| formula | case | functional | remark | trajectory maximum of E_pot − E_pot(perfect crystal) [eV] |
|---|---|---|---|---|
| BN | primary knock-on boron atom, hexagonal BN structure, atom with 3 N neighbours, 192 atoms at 0 K, lattice from r2SCAN+rVV10, recoil direction [1 -0.49 -0.51 -0.02] (31° from a bond), passing 0.1 Å from the B atom 2.5 Å along the path, one run with a 67.5 eV recoil | PBEsol on r2SCAN geometries | not checked against measurements | 47.36 |